{"formula": "ScNi2B2C", "sg": "I4/mmm", "case": "(100) surface, 5.0 Å film", "xc": "DFT (LDA)", "computed band gap [eV]": 0.00, "observed": "bulk ScNi2B2C (I4/mmm): band gap 0 eV (a metal, no gap)"}
{"formula": "CaCrMoO6", "sg": "#8", "xc": "PET-OMat-S (machine-learned potential)", "modulus of rigidity (Hill average) [GPa]": 21.57, "VRH-averaged elastic modulus E [GPa]": 54.21, "ω_max(Γ) of the simulation cell [1/cm]": 909.9, "Hill-averaged Poisson ratio": 0.257, "longitudinal sound velocity vl (polycrystalline) [km/s]": 4.434, "S-wave velocity of the polycrystalline material [km/s]": 2.536}
{"formula": "Co3Rh3TiW", "sg": "#115", "case": "Rh(Ti)^{0}, 32-atom host supercell", "xc": "HISS", "mean density of states in a window of roughly ±0.4 eV centred on EF [states/eV per atom]": 0.457}
{"formula": "ordered Ga0.4Al0.6N", "sg": "#160", "case": "V(N)^{0} (site 5 of 5), 40-atom host supercell", "xc": "DFT (r2SCAN)", "remark": "doubtful: the moment doesn't fit the electron count, so bands are partly filled on this k-mesh", "total magnetization of the cell [Bohr magnetons]": 0.594, "max. atomic spin moment ms [Bohr magnetons]": 0.023}
{"formula": "(010) Sc6Se5Si surface", "sg": "#12", "case": "thickness t = 17.2 Å", "xc": "DFT (LDA)", "mean density of states in a window of roughly ±0.2 eV centred on EF [states/eV per atom]": 0.582}
{"formula": "(001) Fe4Ni7Pd surface", "sg": "#2", "case": "thickness t = 18.4 Å", "xc": "DFT (r2SCAN)", "mean nearest-neighbor separation [Å]": 2.440, "geometric slab thickness excluding atomic radii [Å]": 16.57, "shortest nearest-neighbor distance [Å]": 2.399}
{"formula": "D019 Ir3W", "case": "Cu(Ir), 1/18 substitution", "xc": "DFT (r2SCAN)", "lattice constant a [Å]": 5.498, "unit-cell parameter c [Å]": 4.393, "average of the 12 shortest interatomic distances from the doping site [Å]": 2.723, "relative change in mean atomic volume [%]": -0.497}
{"formula": "(101) Cu4La5Zn surface", "sg": "#123", "case": "thickness t = 7.1 Å", "xc": "r2SCAN+rVV10", "remark": "doubtful", "mean density of states in a window of roughly ±0.2 eV centred on EF [states/eV per atom]": 0.991}
{"formula": "Hf5N6Ti", "sg": "#155", "xc": "r2SCAN+rVV10", "mean density of states in a window of roughly ±0.4 eV centred on EF [states/eV per atom]": 0.266}
{"formula": "(10-10) Cl6NaRb2Rh surface", "sg": "#164", "case": "thickness t = 12.0 Å", "xc": "PBEsol+DMFT", "max. long-lived d moment (PM state) [Bohr magnetons]": 0.036, "max. d-shell μ_inst [Bohr magnetons]": 1.083}
{"formula": "ordered W0.5Mo0.5Ge2", "sg": "#65", "case": "V(Ge)^{0} (next to 5 Ge, 3 Mo and 2 W), 36-atom simulation cell, with respect to the elemental phases", "xc": "PET-OMat-S (machine-learned potential)", "ΔEf [eV]": 1.38}
{"formula": "Pb3Se4Zn", "sg": "#221", "xc": "TASK", "remark": "doubtful", "mean density of states in a window of roughly ±0.4 eV centred on EF [states/eV per atom]": 0.123}
{"formula": "Ba6Al3GaGe2Si2", "sg": "P1", "xc": "MACE-MPA-0 (machine-learned potential)", "formation enthalpy [eV atom⁻¹]": -0.45}
{"formula": "La2Pd4AgSi3", "sg": "P-4m2", "case": "Cu substituting for Pd (site 2 of 3), 1 in 16", "xc": "DFT-PBEsol", "substitution energy [eV]": 0.99}
{"formula": "CdO3V", "sg": "#62", "case": "v(O)^{0} (1-fold site), 40-atom host supercell", "xc": "DFT-PBEsol", "total magnetization of the cell [Bohr magnetons]": 8, "max. atomic spin moment ms [Bohr magnetons]": 0.759}
{"formula": "ordered AlP0.4As0.4Sb0.2", "sg": "#160", "case": "C(P) (site 1 of 2), 1/8 substitution", "xc": "DFT-PBEsol", "remark": "doubtful: the moment doesn't fit the electron count, so bands are partly filled on this k-mesh", "total magnetization of the cell [Bohr magnetons]": 0.556, "max. atomic spin moment ms [Bohr magnetons]": 0.060}
{"formula": "Cl2CrO2Tl", "sg": "#25", "case": "sheet, number of layers: 2", "xc": "rVV10", "energy of cleavage [J m⁻²]": 0.31}
{"formula": "Ge2NiYZn", "sg": "#119", "case": "La(Y), 1/5 substitution", "xc": "DFT (r2SCAN)", "mean density of states in a window of roughly ±0.4 eV centred on EF [states/eV per atom]": 0.251}
{"formula": "La5RuTe4", "case": "(001) film, slab thickness of about 10 Å, surface indexed in the ordered cell", "xc": "TM", "computed band gap [eV]": 0.00}
{"formula": "As8Ga6In3Te", "sg": "#8", "case": "dopants close together", "xc": "r2SCAN+rVV10", "remark": "doubtful", "pairwise interaction energy ΔE_int (positive = repulsive) [eV]": 0.258}
{"formula": "Ba4GeTeBr2", "sg": "P2/m", "xc": "HSEsol", "computed band gap [eV]": 0.31}
{"formula": "Cu2PtRh", "sg": "#123", "xc": "HSEsol", "mean density of states in a window of roughly ±0.4 eV centred on EF [states/eV per atom]": 0.891}
{"formula": "O4TaV", "sg": "#13", "xc": "DFT (r2SCAN)", "max. atomic spin moment ms [Bohr magnetons]": 1.635}
{"formula": "HfSSe3Ta", "sg": "#156", "case": "S(i)^{0}, 24-atom simulation cell, with respect to the elemental phases", "xc": "r2SCAN+D3(BJ)", "ΔEf [eV]": 0.90}
{"formula": "NbS6V2", "sg": "#162", "xc": "DFT (LDA)", "remark": "doubtful: it includes the strain energy of another functional's geometry", "formation enthalpy [eV atom⁻¹]": -1.05}
{"formula": "Ag2Cu21Ir", "sg": "#10", "xc": "DFT-PBEsol", "cell volume per atom [Å^3/atom]": 11.9}
{"formula": "(010) H3Na2Rb surface", "sg": "#71", "case": "thickness t = 9.5 Å", "xc": "SOGGA", "electron affinity [eV]": 0.86}
{"formula": "RbFeGaF6", "sg": "P312", "case": "neutral O interstitial, 27-atom cell, from the pure elements", "xc": "hybrid DFT (HSE06)", "remark": "doubtful: it includes the strain energy of another functional's geometry", "ΔEf [eV]": 0.40}
{"formula": "Hf3RhCo2", "sg": "P4/mmm", "xc": "DFT (r2SCAN)", "mean density of states in a window of roughly ±0.4 eV centred on EF [states/eV per atom]": 0.591, "spin polarization ratio near the Fermi energy [%]": 39.30}
{"formula": "Pd5S2", "sg": "C2/c", "xc": "N12", "mean density of states in a window of roughly ±0.4 eV centred on EF [states/eV per atom]": 0.634}
{"formula": "Mg12Ag2AlGa", "sg": "Cmmm", "xc": "PET-OMat-S (machine-learned potential)", "formation enthalpy [eV atom⁻¹]": -0.05}
{"formula": "NbO4Ru", "sg": "#113", "xc": "hybrid DFT (HSE06)", "computed band gap [eV]": 0.00}